Ca2LaPt2PdGe3 (Amm2), on the lattice of Ca2LaPt2PdSn3 by vdW-DF-cx => density of states within about 0.2 eV of the Fermi level 0.544 states/eV per atom
Ir1 Os5 (Amm2, orthorhombic) by HSE06 => density of states within about 0.2 eV of the Fermi level 0.468 states/eV per atom
Ag1 Au5 Cu1 (Imm2, orthorhombic) by r2SCAN => density of states within about 0.2 eV of the Fermi level 0.258 states/eV per atom
antiperovskite Lu$_3$AlC by LDA => density of states within about 0.2 eV of the Fermi level 0.253 states/eV per atom
C2 Sc1 (C2/c, monoclinic) by HSE06 => density of states within about 0.2 eV of the Fermi level 0.224 states/eV per atom
In1 Rh2 Ta2 (I4/mmm, tetragonal) by r2SCAN+D3(BJ)-ATM => density of states within about 0.2 eV of the Fermi level 0.671 states/eV per atom
Si2 Sr3 Zn4 (C2/m, monoclinic), under biaxial strain of +0.75% in the (001) plane by LDA => density of states within about 0.2 eV of the Fermi level 0.411 states/eV per atom, energy relative to the unstrained cell 1.024 meV/atom, mean in-plane stress, positive in tension 0.924 GPa
Se4 Sn1 W1 (C2/m, monoclinic) by LDA => density of states within about 0.2 eV of the Fermi level 0.394 states/eV per atom
CoCuAuAgSn4 (Cm) by HISS => density of states within about 0.2 eV of the Fermi level 0.235 states/eV per atom, spin polarisation near the Fermi level 0.84 %, largest spin moment on one atom 1.617 μB
Co1 Ni6 Sb1 (P4/mmm, tetragonal), under biaxial strain of +0.5% in the (110) plane by GAM => density of states within about 0.2 eV of the Fermi level 1.289 states/eV per atom, spin polarisation near the Fermi level -74.95 %, largest spin moment on one atom 2.060 μB
Ga1 Hf1 Sb2 Zr5 (Amm2, orthorhombic), under biaxial strain of -3% in the (001) plane by r2SCAN+SOC => density of states within about 0.2 eV of the Fermi level 0.322 states/eV per atom, energy relative to the unstrained cell 27.40 meV/atom, mean in-plane stress, positive in tension -6.839 GPa
Sc6 Se1 Te1 (Amm2, orthorhombic), under biaxial strain of +3% in the (001) plane by rMS-RPBEl (remark: doubtful: the average over energy may be far from the value at the Fermi level itself, and can even change the other way) => density of states within about 0.2 eV of the Fermi level 1.178 states/eV per atom
Co2 Mn2 Y1 (I4/mmm, tetragonal) by r2SCAN (remark: not the ground state) => density of states within about 0.2 eV of the Fermi level 1.093 states/eV per atom, spin polarisation near the Fermi level 23.26 %, largest spin moment on one atom 2.937 μB
O1 P3 Zr4 (Cmmm, orthorhombic) by r2SCAN => density of states within about 0.2 eV of the Fermi level 0.514 states/eV per atom
Pd1 Te1 (F$\bar{4}$3m, cubic) by MS2 => density of states within about 0.2 eV of the Fermi level 0.777 states/eV per atom, mean Fermi velocity 7.695 10⁵ m/s, energy relative to the P63/mmc structure 291.6 meV/atom
Nb2 Ti3 V4 (P$\bar{3}$m1, trigonal) by r2SCAN+SOC => density of states within about 0.2 eV of the Fermi level 1.186 states/eV per atom
C4 Mo1 Nb1 Si2 (P3m1, trigonal) by mBEEF => density of states within about 0.2 eV of the Fermi level 0.427 states/eV per atom
Nb2Rh2In (I4/mmm) by r2SCAN+D3(BJ)-ATM => density of states within about 0.2 eV of the Fermi level 0.912 states/eV per atom
Ag2 Cu2 Ga1 In1 Sc2 (P$\bar{4}$m2, tetragonal) by r2SCAN+SOC => density of states within about 0.2 eV of the Fermi level 0.349 states/eV per atom
Nb2 Ta2 W3 (R$\bar{3}$m, rhombohedral) by SCAN+rVV10 => density of states within about 0.2 eV of the Fermi level 0.787 states/eV per atom
Mn6CAs2 (P-31m), at 10 GPa by r2SCAN => density of states within about 0.2 eV of the Fermi level 0.929 states/eV per atom, spin polarisation near the Fermi level 15.90 %, largest spin moment on one atom 0.948 μB
Ir2 V3 (P4/mmm, tetragonal) by LDA => density of states within about 0.2 eV of the Fermi level 1.010 states/eV per atom
C1 V1 (P$\bar{6}$m2, hexagonal) by HSE03 => density of states within about 0.2 eV of the Fermi level 0.216 states/eV per atom, spin polarisation near the Fermi level 17.67 %, largest spin moment on one atom 0.898 μB
Mo2 Si2 V1 (P4/mbm, tetragonal), under biaxial strain of -2.4% in the (001) plane by r2SCAN => density of states within about 0.2 eV of the Fermi level 0.728 states/eV per atom, energy relative to the unstrained cell 16.30 meV/atom, mean in-plane stress, positive in tension -7.924 GPa
Ir1 O6 Ru2 (P$\bar{3}$m1, trigonal), under biaxial strain of -0.8% in the (0001) plane by PBEsol => density of states within about 0.2 eV of the Fermi level 0.372 states/eV per atom, energy relative to the unstrained cell 1.410 meV/atom, mean in-plane stress, positive in tension -2.849 GPa
Al1 Ru5 Ti4 (P4/mmm, tetragonal), uniaxial strain ∥ [100]: +2.4% by r2SCAN => density of states within about 0.2 eV of the Fermi level 0.234 states/eV per atom, energy relative to the unstrained cell 9.149 meV/atom, uniaxial stress, positive in tension 8.827 GPa
Ga1 In2 S1 (Cmcm, orthorhombic) by SCAN+rVV10 => density of states within about 0.2 eV of the Fermi level 0.357 states/eV per atom
UAsTe (P4/nmm), +4.5% biaxial strain in the (001) plane by AM05 => density of states within about 0.2 eV of the Fermi level 2.926 states/eV per atom, spin polarisation near the Fermi level 88.28 %, largest spin moment on one atom 2.079 μB, energy relative to the unstrained cell 33.28 meV/atom, mean in-plane stress, positive in tension 5.188 GPa; vs experiment: unstrained UAsTe (I4/mmm): ordered moment 1.29 μB (for U, neutron diffraction)
Ba1 Cu3 O4 (Cmmm, orthorhombic), uniaxial strain ∥ [001]: +0.75% by PBEsol => density of states within about 0.2 eV of the Fermi level 0.338 states/eV per atom, spin polarisation near the Fermi level 1.53 %, uniaxial stress, positive in tension 0.441 GPa
Co1 Nb5 (Cmmm, orthorhombic) by r2SCAN => density of states within about 0.2 eV of the Fermi level 0.905 states/eV per atom
Mn1 Ni6 Zr1 (P4/mmm, tetragonal) by PBEsol+SOC => density of states within about 0.2 eV of the Fermi level 0.858 states/eV per atom, largest spin moment on one atom 3.329 μB, largest orbital moment on one atom, in size 0.015 μB
Co2 Fe2 Ni2 Pt1 (C2/m, monoclinic), at the lattice parameters of Fe$_2$PtPd$_2$Ni$_2$ by PBEsol => density of states within about 0.2 eV of the Fermi level 1.119 states/eV per atom, spin polarisation near the Fermi level -70.77 %, largest spin moment on one atom 2.862 μB